| Compound | Symmetry | System | Theory | Remark | Result |
|---|---|---|---|---|---|
| F⁻-mediated hydrolysis of the Si–O linkage in the SiO2 model compound SiF3-OSi(OH)3 under aqueous conditions | - | 3 added explicit waters, c(etchant) = 1 mol/L, along the associative path | ωB97M-V/SMD//B3LYP-D4 | this method missed its lab check; in ωB97M-V/SMD it lies below a neighboring minimum, so is no barrier from that side | Gibbs free energy change at 25 °C on going from the separated reactants to transition state 4 (breaking of the Si-O bond) 7.8 kJ mol⁻¹ |
| decomposition of SiH2Cl2* to SiHCl2* + H* over silicon-terminated TaSi2(10-12) with preadsorbed bromine (7.9 atoms/nm²) | - | simulation cell of 1.53 nm² in the surface plane | optB88-vdW//rev-vdW-DF2 | the same calculation in rev-vdW-DF2 missed its lab check on clean surfaces' barriers; the surface itself rearranges; the layer rearranges into a higher form than its reference, and a lower one may exist; the layer has a lower arrangement that the search missed; may include a further rebuilding of the surface; the barrier may be far too high, as the top wasn't joined to the reactant; no saddle, as the path falls straight to the products | highest energy on the proposed pathway, referenced to products adsorbed on separate slabs 1.21 eV |
| Ta2N (ditantalum nitride) | P-3m1 | freestanding nanowire (growth direction [2-1-10], diameter 0.47 nm), 4 atoms per unit cell, composition Ta2N2, T = 300 K, transport along the wire axis | DFT-r2SCAN | not checked against measurements; magnetic here, unlike the bulk, perhaps spuriously | ballistic quantum conductance at ΔEF = -0.2 eV 2.71 G₀; ballistic quantum conductance at ΔEF = -0.1 eV 0.823 G₀; ballistic quantum conductance at ΔEF = +0.1 eV 0.492 G₀; ballistic quantum conductance at ΔEF = +0.2 eV 0.976 G₀ |
| a bilayer of GaSe-type GaInSe2 (Se-Ga-In-Se from the bottom) on ZrSe2 in AbC AbbA stacking | - | sites lettered from the bottom, anions in capitals, strained to a common lattice | DFT (LDA) | not checked against measurements | distance from the top atomic plane of the lower layer to the bottom atomic plane of the upper layer 2.863 Å; electrostatic potential jump from the vacuum below to the vacuum above -203.6 mV; interlayer shear mode frequency in the rigid-layer approximation 18.5 1/cm; layer-breathing mode (LBM) frequency for rigid layers 31.3 1/cm |
| a 5-atom Mg cluster on bare β-Si3N4(0001) | - | lowest form found, unreacted with the surface | DFT-PBEsol | the same calculation in r2SCAN+rVV10 missed its lab check; an atom lies within the surface; the intact adatom is only metastable; the surface is metastable, as it has a lower form; the flat form isn't level | adatom detachment energy (one atom, final state an isolated adatom) -0.65 eV |
| TiSi (titanium monosilicide) | Pnma | interstitial beryllium (Be_i) diffusion, b < c < a | DFT-r2SCAN | not checked against measurements | Em along [010] 2.19 eV; barrier to long-range 3D migration 2.60 eV; solution energy at the highest saddle point, relative to bulk Be 4.23 eV |
| rutile (titanium dioxide) | - | titanium-site tantalum, charge 0, spin 1/2, about C2v symmetry, nucleus: Ti with 6 O at 1.93 to 2.00 Å, 3.56 Å from the atom with the most spin, mean of 2 alike | r²SCAN on HSE06 geometries | hardly checked against measurements for such a metal; the defect's images may have set the spin's place; much of the isotropic part may be the PAW potential's error; the orbital term is left out, and may be large; in a test radical the isotropic part was over 25% off the all-electron value | ⁴⁷Ti isotropic hyperfine coupling constant -1.75 MHz |
| BN (boron nitride) | - | B primary knock-on atom (PKA), hexagonal BN structure, bonded to 3 N, 192-atom cell at 0 K, at r2SCAN+rVV10's lattice, kicked about 3° off [10-10], 59° from pointing at a bonded neighbour, on a line that passes 0.1 Å from the N atom 2.9 Å ahead, one trajectory after a recoil of 67.5 eV | r²SCAN molecular dynamics | - | potential energy increase ΔU with respect to the ideal lattice after 23.33 fs 45.69 eV; potential energy increase ΔU with respect to the ideal lattice after 35.21 fs 46.42 eV; potential energy increase ΔU with respect to the ideal lattice after 50.65 fs 36.71 eV; potential energy increase ΔU with respect to the ideal lattice after 77.15 fs 33.88 eV; potential energy increase ΔU with respect to the ideal lattice after 115.13 fs 29.46 eV; potential energy increase ΔU with respect to the ideal lattice after 171.07 fs 26.38 eV |
| Ru(0001), with a full layer of H in fcc hollows | - | Si atom (bonded to 3 H, and to 3 Ru of the surface) of intact adsorbed SiH2, coverage 0.99 per nm² | PBEsol ΔSCF on r²SCAN+rVV10 geometries | its lab check passed, but had no case like this; a bond of the surface opens | EB(Si 2p3/2) (EF = 0, calibrated to one experimental line) 99.65 eV |
| monoclinic hafnium oxide | - | hafnium-site barium adjacent to hafnium-site tungsten, charge -2, spin 1, about C1 symmetry, nucleus: Ba with 8 O at 2.35 to 3.34 Å, part of the defect, 3.38 Å from the atom with the most spin | DFT-HSE06 | the isotropic part lacks core polarization | isotropic ¹³⁷Ba hyperfine coupling a 3.11 MHz; anisotropic ¹³⁷Ba hyperfine parameter b (A∥ = a + 2b) 0.46 MHz |
| rutile tin dioxide | P4_2/mnm | tin-site iridium, charge +1, spin 1, about D2h symmetry, nucleus: O with 1 Ir at 1.97 Å and 2 Sn at 2.09 to 2.12 Å, 1.97 Å from the atom with the most spin, mean of 4 alike | DFT-HSE06 | - | p-projected spin magnetization within the atom's PAW sphere 0.083 electrons |
| MoI4 on Mo(110) with 23.2 preadsorbed B atoms per nm² | - | simulation cell of 1.12 nm² in the surface plane | rev-vdW-DF2 | this method missed its lab check on clean surfaces | ΔE_ads (negative for stable adsorption) -4.29 eV |
| Mo3Al | Pm-3n | Cr3Si-type structure, in shear on (001) along [110], other stresses relaxed | DFT-r2SCAN | this method missed its lab check | theoretical shear strength at the first true-stress peak 22.7 GPa; ratio of ideal shear strength to shear modulus 0.203 |
| YAG (YAG) | - | aluminum-site titanium, at the 16a Wyckoff position, CN = 6 (O), d_avg = 1.92 Å, growth conditions most favourable for incorporation, Δμ(Ti) = -0.98 eV, Δμ(Al) = -1.43 eV, zero = pure element | r²SCAN with HSE06 band edges | not converged with the cell's size; the defect may not keep this charge in a larger cell; not checked against measurements | formation energy at the VBM for charge state -2 12.84 eV |
| monoclinic zirconia | P2_1/c | zirconium-site palladium, charge +1, spin 1/2, about C1 symmetry, nucleus: O with 3 Zr at 2.05 to 2.21 Å, 2.76 Å from the atom with the most spin | r²SCAN on HSE06 geometries | a lower, rearranged state exists; the sign means little, as η is near 1 | eQV_zz/h at the ¹⁷O nucleus 1.15 MHz |
| In4AsP3 | P-43m | platinum interstitial, alloy with an ordered atomic arrangement | r²SCAN+rVV10 with HSE06 band edges | a lower state may be missing; spin-orbit coupling matters here, and is left out; less sure for a partly filled d or f shell | transition level ε(1+/0) measured from the VBM 0.35 eV; transition level ε(1+/0) measured down from the CBM 0.79 eV |
| tetragonal strontium titanate | I4/mcm | titanium-site molybdenum, charge -1, spin 3/2, about C4h symmetry, nucleus: O with 1 Ti at 1.88 Å, 1 Mo at 2.02 Å and 4 Sr at 2.78 to 2.80 Å, 2.02 Å from the atom with the most spin, mean of 6 alike | DD-PBE0 on HSE06 geometries | some of the distortion may be the host's own | isotropic ¹⁷O hyperfine constant A_iso 2.88 MHz; anisotropic part b of the ¹⁷O hyperfine interaction (A∥ = a_iso + 2b) 0.47 MHz; eQV_zz/h at the ¹⁷O nucleus -1.09 MHz; Voronoi spin population of the atom 0.055 electrons |
| (2×1) dimer reconstruction of silicon (100) bearing one chemisorbed hydrogen atom on each dimer atom | - | reaction Si-H* + Zr(MeCp)2Me(OMe) → Si-Zr(MeCp)2(OMe)* + CH4 (ligand exchange on a hydrogen-ended surface), periodic cell with a 1.18 nm² cross section | transition-state theory on HSE06-D3(BJ)//r²SCAN+rVV10 with a ωB97M-V cluster correction | not checked against measurements; crowded by its periodic images | log10 k for the surface reaction of the adsorbed reactant (k in s⁻¹, 100 °C) -7.5; log10 k for the surface reaction of the adsorbed reactant (k in s⁻¹, 200 °C) -3.2; log10 k for the surface reaction of the adsorbed reactant (k in s⁻¹, 300 °C) -0.4; log10 k for the surface reaction of the adsorbed reactant (k in s⁻¹, 400 °C) 1.6 |
| hexagonal molybdenum ditelluride | - | molybdenum-site tin | DFT-HSE06 | - | minimum Sn–Te interatomic distance in charge state -2 2.82 Å; displacement of Sn from the lattice site in charge state -2 0.20 Å |
| stibnite antimony trisulfide | Pnma | gold interstitial | G₀W₀@r²SCAN + r²SCAN+rVV10 relaxation energies | a lower state may be missing; spin-orbit coupling matters here, and is left out; less sure for a partly filled d or f shell; not converged with the cell's size; not checked against measurements | transition level ε(1+/1-) measured from the VBM 1.27 eV |
| O vacancy near the o-Hf0.5Zr0.5O2(100)/a-Al2O3 interface | - | 5.1 Å from interface 2 in a-Al2O3, coordinated by 3 Al | HISS | one site in one model; a metastable level in HSE06; the same calculation in HSE06 missed its lab check | position of the +1/0 level above the valence-band top of orthorhombic Hf0.5Zr0.5O2 3.94 eV |
| NH2/H-terminated AlN(10-10) (one NH2 on each top-layer Al, one H on each top-layer N) | - | F atom (bonded to Al of the surface; accepting an H bond from N) of reacted WF6 (split into F5H2NW (with NH2 from the slab, on N) and F (on Al)), coverage 1.08 × 10¹⁴ cm⁻² | r²SCAN+rVV10 | other products may be lower | F(adsorbate)-Al(surface) bond distance 1.68 Å; accepted H-bond length (H···acceptor, N donor) 2.12 Å; vertical distance above the highest heavy atom of the adsorbate-free surface -0.2 Å |
| electron-induced fragmentation of BCl2(Me-amd) vapor into BCl2 + Me-amd⁺ (rearranged) + 2 e⁻ | - | Me-amd: N,N'-dimethylacetamidinato | CCSD(T)//ωB97X-D3(BJ) | not checked against measurements | thermochemical onset at 0 K 13.58 eV |
| GaAlAs2 (P-4m2) with C on 12.5% of the Al sites (1.4×10²¹ cm⁻³) | - | ordered alloy, periodic array of neutral dopants, at the undoped r2SCAN lattice, no spin-orbit coupling | HSE06 on r²SCAN geometries | not checked against measurements | ΔEV on doping (host-core aligned) 0.019 eV; band-unfolding weight of the VBM state 95 %; C share of the VB edge 1.3 %; energy of the minority-spin valence band edge relative to the majority-spin edge 0.018 eV; host-core-aligned shift of the conduction band minimum (CBM) with doping -0.094 eV; unfolded spectral weight of the conduction band minimum 91 % |